Ag2CdSe4Si in I-42m by r2SCAN+rVV10 -> bulk modulus 57 GPa
Lu2PdO4 in Cmce by DFT (r2SCAN) -> density 9.76 g/cm³, energy above competing phases 36 meV/atom, cohesive energy 6.29 eV/atom
copper indium selenide (CuIn3Se5) in P1 by r2SCAN+rVV10 -> flatness of the equilibrium shape 1.05, share of the equilibrium shape on its main form of face 20 %
coesite (silica), (010) slab by DFT (r2SCAN) (remark: may be polar) -> surface energy 2.57 J/m2; vs expt.: SiO2 (phase not stated): mean surface energy = 0.307 J/m² (silica)
lutetium yttrium oxide (LuYO3) in Pnma by DFT (r2SCAN) -> density 7.69 g/cm³, energy above competing phases 74 meV/atom, cohesive energy 7.19 eV/atom
zinc silicate (Zn2SiO4) in Pbca, (001) slab by DFT (r2SCAN) -> surface energy 0.72 J/m2
Bi2O13P4 in C2/c by r2SCAN+rVV10 -> formation energy -2.19 eV/atom
niobium chromium silicide (Nb2Cr4Si5) in Ibam, non-spin-polarized by DFT (r2SCAN) -> volume 12.8 Å³/atom
magnesium zirconium nitride (MgZr4N5) in I4/m, (001) slab by DFT (r2SCAN) (remark: on (001), with the saddle 0.05 eV below the gas) -> barrier to splitting gaseous NH3 in r2SCAN 0.00 eV
cadmium beryllium sulfide (Cd3BeS4) in I-42m by a fit to the RPA's screening (on r2SCAN's bands) -> inverse range of the screening 1.26 Å⁻¹
PtZnGe in F-43m by DFT (r2SCAN) -> bulk modulus 133 GPa
praseodymium iridium iodide (PrIrI) in P-3m1 by r2SCAN+rVV10 (remark: 4f moments left out) -> net magnetic moment 0.00 μB/atom
intermetallic Gd5MgAl4 in P4/mmm by DFT (r2SCAN) -> formation energy -0.34 eV/atom
Sb4Se3Te3 in Cm, F at the Se position (F_Se) by a hydrogen-like model (on r2SCAN+rVV10's band mass) (remark: a hydrogen-like estimate) -> defect's deepest level by HSE06, from the nearer band edge 0.00 eV, F's donor level below the conduction-band bottom, by HSE06 0.00 eV
AgC3N3O in Pbca by DFT (r2SCAN) -> density 2.85 g/cm³, energy above competing phases 663 meV/atom, cohesive energy 4.96 eV/atom
barium niobium oxide (Ba2NbO4) in I4/mmm by DFT (r2SCAN) -> formation energy -3.03 eV/atom